Ti3SnC2 MAX phase (P63/mmc) | DFT (r2SCAN) | states at the Fermi level 0.33 per eV per atom
MgZr<sub>2</sub>Rh<sub>3</sub> (P4/mmm) | DFT (r2SCAN) | states at the Fermi level 0.52 per eV per atom